At the HSE06 hybrid DFT level, F on O's site next to a vacancy of O in cubic Y2O3 (Ia-3) (charge 0, spin 1/2, about C1 symmetry, nucleus: O with 4 Y at 2.22 to 2.32 Å, 4.41 Å from the atom with the most spin) shows an isotropic ¹⁷O hyperfine coupling a of -10.2 MHz, an axial ¹⁷O hyperfine coupling b (A∥ = a + 2b) of -1.81 MHz, a quadrupole coupling eQVzz/h of ¹⁷O of -0.79 MHz, a field-gradient asymmetry η of 0.54, a net spin on the atom (in its Voronoi cell) of 0.034 electrons and a net s spin on the atom (in its PAW sphere) of 0.001 electrons.
According to HSE06 hybrid DFT, a silicon vacancy close to the Si(111)/SiO₂ interface (4.0 Å into the Si from interface 1, at a site bonded to 4 Si) (remark: one site in one model) has a net spin moment (charge state +2) of 0.00 μB and a shortest distance across the vacancy, Si-Si (charge state +2) of 2.84 Å.
According to PBEsol ΔSCF on HSE06 geometries, an Al atom (bonded to 4 O at 1.82 to 2.09 Å and 1 Zn at 2.77 Å; 1.9 Å from the defect's centre; 0.1 Å into the amorphous InGaZn4O7 from the interface) at an O vacancy (charge 0; 0.1 Å into the amorphous Al2O3 from the interface) in a stack of amorphous Al₂O₃ film on amorphous InGaZn₄O₇ (remark: atoms' shifts narrowly missed their lab check; one small model of the interface; includes a wider rearrangement of the stack; the frozen core made Al's shifts 12% off in test molecules; includes this model's interface dipole) has a core-level Al 2p binding-energy shift (relative to the mean line inside the amorphous Al2O3 without the defect) of -0.23 eV, an initial-state part of the Al 2p shift (relative to the mean line inside the amorphous Al2O3 without the defect) of 0.64 eV and a final-state (screening) part of the Al 2p shift (relative to the mean line inside the amorphous Al2O3 without the defect) of -0.87 eV.
At the r2SCAN+rVV10 level, rock-salt AlN co-doped with 12.5 at.% Mg and 4.17 at.% W (cation basis) (stress-free, one quasi-random Al40Mg6W2N48 cell) shows an effective coordination number of Al of 5.9, a mean bond length of Al of 2.027 Å, an effective coordination number of Mg of 5.9, a mean bond length of Mg of 2.115 Å, an effective coordination number of W of 5.7 and a mean bond length of W of 2.000 Å.
According to DD-PBE0 on HSE06 geometries, Au incorporated on the Ga sublattice in monoclinic gallium oxide (charge +1, spin 1/2, on the Ga site with 6 O at a mean 2.00 Å, about C1 symmetry, nucleus: O with 2 Ga at 1.84 to 1.93 Å and 1 Au at 2.18 Å, 2.18 Å from the atom with the most spin) has an isotropic ¹⁷O hyperfine coupling a of -92.4 MHz, an axial ¹⁷O hyperfine coupling b (A∥ = a + 2b) of -48.0 MHz, a quadrupole coupling eQVzz/h of ¹⁷O of 6.58 MHz and a net spin on the atom (in its Voronoi cell) of 0.286 electrons.
At the HSE06-D3(BJ)//r2SCAN+rVV10 level, the reaction NH3(g) + CH3* → NH2* + CH4(g) (exchange with a surface group; the molecule's H atom bonds to the surface group's C atom, and the rest of the molecule stays on the surface) at a surface Ga atom on otherwise H-covered GaN(0001), strained by −1.5% in its plane (H on three top atoms in four, a neighbouring Ga bears H, 1.02 nm² cell) (remark: not checked against measurements) shows an adsorption energy before reaction (negative if bound) of -1.96 eV, a reaction energy (from the separated reactants to the separated products) of -0.75 eV and a reaction energy (from the separated reactants to the adsorbed products, before desorption) of -0.61 eV.
At the LAK ΔSCF on r2SCAN geometries level, an O atom (bonded to 2 Mo at 1.97 to 2.08 Å and 1 La at 2.21 Å; bonded to the added La; 1.3 Å outside the electrode's outer plane) at La on Mo's site (1.6 Å into the amorphous SiO2 from the electrode's outer plane) in a stack of Mo(110)/a-SiO₂/Mo(110) stack with 1.8 extra O atoms per nm² (remark: atoms' shifts narrowly missed their lab check; one small model of the interface; the stack has a lower, rebuilt form; includes a wider rearrangement of the stack; atoms move off their sites; the oxide's binding energies are probably too high) shows a core-level O 1s binding energy (from the Fermi level, calibrated to one measured line) of 529.95 eV.
According to HSE06 hybrid DFT, Ge incorporated on the La sublattice complexed with Si incorporated on the La sublattice in hexagonal lanthanum oxide (P3̄m1, no. 164) (charge +1, spin 1/2, about C1 symmetry, nucleus: O with 5 La at 2.42 to 2.81 Å, 3.3 Å from the atom with the most spin, mean of 2 alike) (remark: this charge is never the stable one) has a net p spin on the atom (in its PAW sphere) of 0.020 electrons.
According to ωB97M-V/SMD//B3LYP-D4, the initial intermediate of Cd-Se bond oxidation by Br₂ in the CdSe cluster Cd(OH)(H₂O)₂-SeH in water (3 further explicit waters, etchant at 1 mol/L, multistep oxidation; at this point: with the bond whole and no new group other than water on the metal) (remark: a structure keeps a stray imaginary mode) has a Cd-Se Wiberg bond order (bond to the leaving group) of 0.17, an intrinsic atomic orbital charge on the central Cd of 1.53 e and an intrinsic atomic orbital charge on the leaving Se of -0.02 e.
According to LAK on r2SCAN geometries, an In atom (neighbours O at 2.07, 2.09, 2.17, 2.18 and 2.30 Å; nearest metal In at 3.14 Å; 5.12 Å from the defect) at an O vacancy with one H 3.3 Å away (charge 0; as H on metal; the missing O was bonded to 3 In; the metals nearest to the vacant site are In at 1.6 Å, In at 2.1 Å, In at 2.4 Å, In at 3.1 Å and In at 3.8 Å) in amorphous In2O3 (remark: not checked against measurements; a learned potential made the glass; the isotropic part lacks core polarization; this form is never the stable one in HSE06) has an isotropic ¹¹⁵In hyperfine coupling of 100 MHz, a principal ¹¹⁵In hyperfine value (smallest in size) of 96.0 MHz, a principal ¹¹⁵In hyperfine value (middle in size) of 97.0 MHz and a principal ¹¹⁵In hyperfine value (largest in size) of 106 MHz.
According to TASK, V_O near the Al₂SiO₅/GaN(0001) interface (3.0 Å into the amorphous Al2SiO5 from interface 1, the Ga face, (0001), of GaN against Al2SiO5, at a site bonded to 1 Al + 1 Si) (remark: one site in one model; includes a wider rearrangement of the stack; not converged with the cell's size; a lower structure may be missing; the same calculation in HSE06 missed its lab check) has a transition level above valence band of GaN (+2/0) of 1.86 eV.
At the HSE06 on r2SCAN geometries level, an O atom (bonded to 3 In and 1 Zn at 1.87 to 2.35 Å) in amorphous In-Zn-O with In:Zn = 2:1 (defect-free, quenched sample 3) (remark: such values missed their lab check; a learned potential made the glass) shows a quadrupole coupling C_Q of ¹⁷O of 1.94 MHz.
At the r2SCAN+rVV10 on r2SCAN geometries level, an excess Ni atom in non-crystalline Al₃O₃N (charge 0, mean over cells' lowest sites) (remark: not checked against measurements; a learned potential made the glass) shows a solution energy (against bulk Ni) of 2.04 eV and a solution energy (against a free Ni atom) of -2.81 eV.
According to r2SCAN+rVV10//rev-vdW-DF2, *RhF₆ → *RhF₅ + *F on Rh(111) predosed with hydrogen to 9.9 atoms nm⁻² (1.01 nm² cell) (remark: the same calculation in rev-vdW-DF2 missed its lab check on clean surfaces' barriers; the energy of spin polarization is rev-vdW-DF2's; any barrier to entering the layer is left out; the slab's lower magnetic state isn't used) has an energy of the transition state relative to the gas-phase reactant of -3.89 eV.
At the optB88-vdW//rev-vdW-DF2 level, the reaction AlH3(N(CH3)3)* → AlH2(N(CH3)3)* + H* on Al-terminated Al3Ta(110) precovered with 17.2 Al per nm² (1.4 nm² cell) (remark: the same calculation in rev-vdW-DF2 missed its lab check on clean surfaces' barriers; the clean surface's value is doubtful) shows an energy of the transition state less that on the clean surface, both relative to the gas of 0.97 eV.
According to rev-vdW-DF2, an ordered monolayer of the phosphonic acid C7H9O3P (R-PO(OH)2 → RPO3H* + ½ H2, R = benzyl) on pristine Ir(111) (3.93 molecules per nm², 2 per cell) has a mean number of bonds to the surface of 2 per molecule and a mean bond length from the molecule's O to the surface's Ir of 2.17 Å.